crystal; symmetry; system; theory; remark; result; expt.
GaAlNP; Pmn21; Mn substituting for Al, 12.5% Mn; DFT-r2SCAN; -; "unit cell dimension a 3.418 Å; cell parameter along the b axis 6.240 Å; unit-cell edge length c 5.675 Å; mean nearest-neighbor distance dNN of the dopant site 2.003 Å; ΔV/V (per-atom volumes) -0.716 %"; -
AgNO₃ (001); P2₁2₁2, orthorhombic; 20.4 Å thick; HSEsol; -; computed smallest direct gap 3.906 eV; -
YCuSi (11-20); P6₃/mmc, hexagonal; 10.2 Å thick; DFT-HSE06; -; density of states N(E) averaged over approximately EF ± 0.2 eV 0.267 states/eV per atom; -
CdS; R3m, rhombohedral; -; HSEsol; -; computed bandgap energy 1.99 eV; CdS (phase not stated): band gap 2.4 eV (bulk macrocrystals)
Si5Ge2CSn2; Cm; -; rSCAN; doubtful: it includes the strain energy of another functional's geometry; mixing energy relative to Si₅Ge₃Sn₂ and Si₅C₃Sn₂ in the Cm structure 36.62 meV atom⁻¹; -
InGa₅P₃As₃; Pmm2, orthorhombic; Si incorporated on the As sublattice (site 1 of 2), 1/6 substitution; DFT-r2SCAN; -; "unit cell dimension a 3.972 Å; cell parameter along the b axis 11.97 Å; unit-cell edge length c 5.623 Å; avg. dopant–NN distance (4 neighbors) 2.390 Å; ΔV/V (per-atom volumes) -0.262 %"; -
LiTbCu₂P₂; C2/m, monoclinic; Cd incorporated on the Li sublattice, 1/4 substitution; DFT-PBEsol; -; substitution energy 2.17 eV; -
GeCu₂O₄; C2/c, monoclinic; F incorporated on the O sublattice, 1/16 substitution; SevenNet-0+D3(BJ) (machine-learned potential); -; substitution energy -0.86 eV; -
Ga5Al3AsSb7; Pmm2; neutral Ga-on-Al antisite (site 2 of 3), 32-atom cell, from the pure elements; DFT-HSE06; doubtful: it includes the strain energy of another functional's geometry; energy of formation 0.06 eV; -
Pt₇In; Fm-3m, cubic; Pb incorporated on the In sublattice, 1/4 substitution; DFT-r2SCAN; -; substitution energy 1.38 eV; -
Ru₂AlP (100); Cmcm, orthorhombic; 6.1 Å thick; SOGGA; doubtful: it includes the strain energy of another functional's geometry; surface energy per unit area 2.43 J m⁻²; -
MgInF₅; C2/c, monoclinic; neutral vacancy on the F sublattice (site 1 of 3), 28-atom host supercell; DFT-r2SCAN; doubtful: differences from other cells or methods may come from unequal k-meshes, smearings or other settings; maximum local spin moment 0.144 Bohr magnetons; -